Simulation summary

We ran RPBE on rescaled r2SCAN geometries (VASP) on Se substituting for Au at the (111) coherent twin boundary in Au [Fm3̄m] (referenced to the corresponding site in the bulk crystal) (remark: not checked against measurements; a lower structure may be missing) and found that its E_seg (hexagonal stacking, 0.0 Å from the fault midplane) is -0.035 eV and its E_site at d = 2.4 Å from the fault center (cubic layer) is -0.037 eV.
We ran PBEsol on rescaled r2SCAN geometries (VASP) on Mg substituting for Al at an intrinsic stacking fault (ISF) on (111) in AlN [F4̄3m] (-1 charge state, referenced to the corresponding bulk site on the energetically favored side of the polar fault) (remark: not checked against measurements; uncertain by about 0.02 eV from the potential step across the fault) and found that its E_site at d = 0.3 Å from the fault center (cation-face side, hexagonal layer) is 0.258 eV, its relative energy of the site in a hexagonally stacked layer 2.2 Å from the fault centre towards the anion-terminated face is 0.059 eV and its site energy at 4.7 Å from the fault center toward the anion face (cubic stacking) is -0.013 eV.